DFT results

At the r²SCAN+rVV10 level, amorphous Zn75Al11Hf9In5 oxide (remark: a learned potential made the glass) shows a density of 5.791 g/cc, a Young's modulus (Y) of 99.041 GPa, a mean cationic coordination number ⟨CN⟩ of 4.409, an average bond distance of 1.987 Å and a per-atom formation energy of -2.026 eV/atom.
According to r²SCAN+rVV10, amorphous Sn–Ga–In–O (20.8 at.% Sn, 12.5 at.% Ga, 2.5 at.% In and 64.2 at.% O) (remark: a learned potential made the glass) has a density of 6.19 g/cc.
At the a learned potential level, amorphous Si91Mg9 oxide shows a density of 2.254 g/cc, a number density (ρ_N) of 67.755 atoms/nm³ and a mean cationic coordination number of 4.035.
At the r2SCAN level, amorphous WTaSi (atomic ratio W:Ta:Si = 68:21:11) (remark: a learned potential made the glass) shows a density of 16.8 g/cc.
At the r²SCAN+rVV10 level, amorphous In75Si13Sn12 oxide (remark: a learned potential made the glass) shows a density of 6.241 g/cc, a Young's modulus (Y) of 101.765 GPa, a mean cationic coordination number ⟨CN⟩ of 5.422, an average bond distance of 2.090 Å and a per-atom formation energy of -1.947 eV/atom.
At the r²SCAN+rVV10 level, amorphous Al–Zn–O (27.6 at.% Al, 15.5 at.% Zn and 56.9 at.% O) (remark: a learned potential made the glass) shows a density of 3.84 g/cc.
At the r2SCAN level, amorphous ZrSi (atomic ratio Zr:Si = 61:39) (remark: a learned potential made the glass) shows a density of 5.67 g/cc.
According to r²SCAN+rVV10, amorphous In–Si–Sn–Zn–O (25.9 at.% In, 5.8 at.% Si, 3.9 at.% Sn, 3.1 at.% Zn and 61.3 at.% O) (remark: a learned potential made the glass) has a density of 6.148 g/cc, a Young's modulus (Y) of 109.168 GPa, a mean cationic coordination number ⟨CN⟩ of 5.356, an average bond distance of 2.079 Å and a per-atom formation energy of -1.973 eV/atom.
According to r²SCAN+rVV10, amorphous Ga–Zn–Sn–In–O (12.6 at.% Ga, 12.1 at.% Zn, 9.7 at.% Sn, 6.1 at.% In and 59.5 at.% O) (remark: a learned potential made the glass) has a density of 5.978 g/cc, a Young's modulus (Y) of 114.156 GPa, a mean cationic coordination number ⟨CN⟩ of 4.988, an average bond distance of 2.011 Å and a per-atom formation energy of -1.790 eV/atom.
At the r²SCAN+rVV10 level, amorphous In–Zn–O (29.8 at.% In, 12.8 at.% Zn and 57.4 at.% O) (remark: a learned potential made the glass) shows a density of 6.663 g/cc, a Young's modulus (Y) of 107.531 GPa, a mean cationic coordination number ⟨CN⟩ of 5.233, an average bond distance of 2.117 Å and a per-atom formation energy of -1.716 eV/atom.
According to r²SCAN+rVV10, amorphous Si–Al–B–O (20.1 at.% Si, 10.8 at.% Al, 5 at.% B and 64 at.% O) (remark: a learned potential made the glass) has a density of 2.37 g/cc.
At the r2SCAN level, amorphous Fe49Co31B20 (remark: a learned potential made the glass) shows a density of 7.71 g/cc.
At the r2SCAN level, amorphous ZrSiP (atomic ratio Zr:Si:P = 75:20:5) (remark: a learned potential made the glass) shows a density of 6.052 g/cc, an average coordination number Z of 11.963, an average bond distance of 3.090 Å and a per-atom formation energy of -0.471 eV/atom.
According to r²SCAN+rVV10, amorphous Si67La20Zr13 oxynitride with 35% N (remark: a learned potential made the glass) has a density of 3.98 g/cc.
According to r²SCAN+rVV10, amorphous selenium (remark: a learned potential made the glass) has a density of 4.17 g/cc.
According to r²SCAN+rVV10, amorphous Hf87Ta13 oxide (remark: a learned potential made the glass) has a density of 9.25 g/cc.